r²SCAN gives SnCdSeTe [#160] a density of states within about 0.2 eV of the Fermi level of 0.073 states/eV per atom.
GGA-PBEsol gives NiCuAl2 [#123] (+1% biaxial strain in the (100) plane) a volume of 12.4 Å³ per atom.
PET-MAD-S 1.6 (machine-learned potential) gives Ta2Nb3C2N3 [#38] (+2% biaxial strain in the (001) plane) a volume of 11.5 Å³ per atom.
CHGNet 0.3.0 (machine-learned potential) gives ordered Sn0.25Si0.75O2 [#47] (+2% biaxial strain in the (001) plane) an energy relative to the unstrained cell of 15.71 meV/atom and a mean in-plane stress, positive in tension of 13.41 GPa.
DFT-LDA gives HfTiO4 [I-4m2] a volume of 12.3 Å³ per atom.
HSE gives a 2D sheet of ZrSeTe (on the lattice of TiSeTe) a calculated band gap of 0.00 eV.
GGA-PBE predicts that Co4Al3Si [#146] (+1.6% biaxial strain in the (0001) plane) has a net moment of 0.22 μB per atom.
GGA-PBEsol predicts that Mg2Zn2S3Se [P3m1] (+0.8% biaxial strain in the (0001) plane) (remark: without LO-TO splitting) has a top optical phonon of 372 cm⁻¹.